[r2SCAN] palladium thallium arsenide Pd5TlAs [P4/mmm], (100) facet: surface energy = 1.27 J/m2
[HSE06] Ca35AuN12Te18 [P1]: calculated band gap = 0.91 eV
[r2SCAN] lanthanum bismuth oxide La3BiO7 [Cmcm], (011) facet: ionization potential = 5.72 eV
[r2SCAN] double perovskite Gd2MgIrO6: calculated least direct gap = 0.14 eV
[r2SCAN] G-phase Zr6Co7Al16, (110) facet: surface energy = 2.01 J/m2
[r2SCAN] hafnium lead carbide MAX phase: bulk modulus = 134 GPa
[r2SCAN] scandium rhodium oxide Sc3RhO [Cmcm], interstitial oxygen (O_{i}): binding energy of one added O atom = 5.24 eV, volume that one added O atom takes up = 8.5 Å³, change of the cell's net moment with one O atom added = 0.00 μB
[r2SCAN] Sr7CoTi6Ir2O24 [Cm]: density = 6.00 g/cm³, energy above competing phases = 59 meV/atom, cohesive energy = 6.10 eV/atom, states at Fermi level = 0.13 per eV per atom
[r2SCAN+rVV10] Y3BiS6 [P21/m]: volume = 23.7 Å³/atom
[r2SCAN+rVV10] barium lead sulfide Ba3Pb2S7 [P21/c], (010) facet: surface energy = 0.43 J/m2
[r2SCAN] manganese cobalt germanide MnCo3Ge2 [P-3m1]: shear modulus = 88 GPa, Young's modulus = 228 GPa
[HSE06] thallium iron fluoride TlFeF6 [R-3]: calculated least direct gap = 4.42 eV, density = 5.06 g/cm³, energy above competing phases = 9 meV/atom
[r2SCAN+D4] orthorhombic BiSbSe3 [Pnma]: formation energy = -0.36 eV/atom
[QSGW with the vertex] Zr2ON2 [C2/m]: band gap by QSGW with the vertex = 3.30 eV, least direct gap by QSGW with the vertex = 3.57 eV
[HSE06] bismuth niobium vanadium oxide Bi3Nb12VO36 [P1]: calculated band gap = 3.18 eV
[r2SCAN] potassium copper tantalum oxide K2CuTaO4 [P4/mmm]: magnetic moment = 0.00 μB/atom